Calculated properties

According to DFT-PBE, SrSnO₃ in Imma (under uniaxial strain of +0.8% in the [100] direction) has a strain energy of 0.492 meV atom⁻¹ and a stress along the uniaxial loading direction (positive for tension) of 1.629 GPa.
According to PET-OMat-S (machine-learned potential), Mn2AuAl in Pmmm (-1.5% biaxial strain in the (001) plane) has a strain energy of 3.720 meV atom⁻¹ and a mean biaxial stress (tension positive) of -2.675 GPa.
According to DFT-PBEsol, monoclinic Ga₂O₃ (+1% isotropic strain within the (100) plane) has a strain energy of 1.454 meV atom⁻¹ and a mean biaxial stress (tension positive) of 2.304 GPa.
According to DFT-PBEsol, GeSiN₂O in Cm (-1.2% isotropic strain within the (001) plane) has a strain energy of 3.241 meV atom⁻¹ and a mean biaxial stress (tension positive) of -3.313 GPa.
According to MACE-MPA-0 (machine-learned potential), YAlSe₃ in R32 (-1% isotropic strain within the (0001) plane) has a strain energy of 1.606 meV atom⁻¹ and a mean biaxial stress (tension positive) of -1.050 GPa.
At the DFT-PBE level, BaTiO₃ in Amm2 (-2.4% isotropic strain within the (001) plane) shows a strain energy of 15.80 meV atom⁻¹ and a mean biaxial stress (tension positive) of -8.035 GPa.
According to DFT (r2SCAN), SnSiGe₂ in Cm (-1% isotropic strain within the (001) plane) has a strain energy of 2.295 meV atom⁻¹ and a mean biaxial stress (tension positive) of -1.416 GPa.
At the PET-OMat-S (machine-learned potential) level, cubic SrTiO3 in Pm-3m (+3% uniaxial strain along [001]) shows a strain energy of 8.092 meV atom⁻¹ and a stress along the uniaxial loading direction (positive for tension) of 6.780 GPa.
According to PET-OMat-S (machine-learned potential), SnGeO₄ in P4̄2₁m ([100], [001] shear strain component = +2.25%) has a strain energy of 1.733 meV atom⁻¹ and a shear stress σ_s of 2.205 GPa.
According to SevenNet-0 (machine-learned potential), LaYSc₂O₆ in Cm (-1% isotropic strain within the (001) plane) has a strain energy of 0.705 meV atom⁻¹ and a mean biaxial stress (tension positive) of -0.830 GPa.
According to DFT-PBE, BaSrTi₂O₆ in Fm3̄m (-4.5% biaxial (001) strain at constant perpendicular cell length) has a strain energy of 75.38 meV atom⁻¹ and a mean biaxial stress (tension positive) of -23.79 GPa.
According to DFT-PBEsol, HfNbTi₂O₈ in Cm (+0.75% isotropic strain within the (001) plane) has a strain energy of 1.318 meV atom⁻¹ and a mean biaxial stress (tension positive) of 2.507 GPa.